Calculated properties

RPBE on r²SCAN+rVV10 geometries predicts that a shorted FeCAP made of (001)-oriented Pca21 Hf0.5Zr0.5O2 and Mo(110) electrodes (8 cation planes thick, ordered alloy, bcc Mo strained to fit the film, abrupt single-domain model, polarization counted from cubic fluorite, with 1 O removed for each outermost cation at its top interface, polarized away from the top interface) (remark: not checked against measurements) has an E_⊥ in the film (normal to the film plane, negative if opposing P) of 1.7 MV/cm.
r2SCAN meta-GGA gives tin in an interstitial position (Sn_i) in ditungsten carbide (P-31m) (remark: not checked against measurements; a lower, disordered structure isn't counted) a solution energy of Sn relative to bulk Sn of 8.26 eV.
optB88-vdW//rev-vdW-DF2 predicts that AlH(CH3) adsorbed on the I-precovered Al-terminated θ-CuAl2(001) surface (6.8 I atoms/nm²) (in-plane cell area 1.46 nm²) (remark: the same calculation in rev-vdW-DF2 missed its lab check on clean surfaces; the surface itself rearranges) has a formation energy using bulk aluminum and the gas-phase CH4 molecule as references of -0.52 eV.
r²SCAN on r²SCAN+rVV10 geometries gives the reaction Nb-O + HF → Nb-F + H-O of one molecule with one Nb-O bond in non-crystalline Nb2O5 (single typical site: bond length 1.9 Å, Nb under attack with 6 O neighbors, departing O with 3 Nb neighbors and angles to the bond of 106° and 131°) (remark: barely checked against measurements; a learned potential made the glass; other bonds change too; probably about 0.2 eV too low, to judge by coupled cluster on molecules; the search is unsure in glasses with a metal; includes the molecule's move from another atom, where it may react more easily; the attacked bond doesn't fully break) a barrier height from the molecule's lowest-energy configuration adjacent to the bond of 0.61 eV.
HSE06+D3(BJ)//r²SCAN+rVV10 gives Al_6 on hydroxylated m-HfO2(-111) (2.3 terminal and 2.3 bridging OH groups per nm²) (without surface reaction) (remark: the same calculation in r2SCAN+rVV10 missed its lab check; rests on an intact structure that is metastable against reacting with the surface; the flat form isn't level) a ΔE(upright or heaped − flat-lying) of -0.61 eV.
DFT (PBEsol) predicts that Nb ad-cluster of 6 atoms on Ir(111) (most stable structure located, not reacted with the substrate) (remark: the same calculation in r2SCAN+rVV10 missed its lab check; the program warned about an electronic state) has an average binding energy per atom of the supported cluster, free-atom reference (positive = bound) of 7.52 eV.
r²SCAN on HSE06 geometries predicts that fluorine on the oxygen site paired with yttrium on the hafnium site (F_O–Y_Hf) in HZO (Pc) (polar orthorhombic phase, Hf and Zr in alternate (001) planes, charge -1, spin 1/2, on the O site with 1 Hf and 2 Zr at a mean 2.11 Å, about C1 symmetry, nucleus: Zr with 6 O at 2.11 to 2.39 Å and 1 F at 2.18 Å, with the most spin) (remark: hardly checked against measurements for such a metal; this charge is never the stable one; much of the isotropic part may be the PAW potential's error; the isotropic part is numerically unsure by about 3 MHz; the orbital term is left out, and may be large; the isotropic part lacks core polarization; in a test radical the isotropic part was over 25% off the all-electron value) has an isotropic component of the ⁹¹Zr hyperfine tensor of 64.2 MHz.
LAK on r²SCAN geometries predicts that an In atom (bonded to 6 O; 2.75 Å from the defect) at interstitial H (charge +1; as a hydroxyl; nearest metals Zn at 2.4 Å, Zn at 2.5 Å, Zn at 2.5 Å, In at 2.8 Å and Zn at 2.9 Å) in amorphous InZnO_x (In/Zn = 2/1) (remark: such values missed their lab check, which had only other elements; a learned potential made the glass; the sign means little, as η is near 1) has a ¹¹⁵In quadrupolar coupling constant C_Q of -271 MHz.